Formula, Space group, Case, Method, Remark, Result
Si, Fd-3m, "ordered alloy with Sb on 1 of 16 Si sites, neutral Si15Sb cell of symmetry F-43m, in shear on (111) along [11-2], other stresses relaxed", r²SCAN, not checked against measurements; another distortion may set in much earlier; earlier instabilities weren't tested, "τ_ideal (true shear stress, first peak) 8.19 GPa; shear strain (engineering) at peak stress 44.2 %; relative change in theoretical shear strength compared with the undoped material -13.4 %"
AlN, P63mc, "wurtzite structure, in shear on (10-10) along [-12-10], other stresses relaxed", PBEsol, the same calculation in r2SCAN missed its lab check, "τ_ideal (true shear stress, first peak) 16.8 GPa"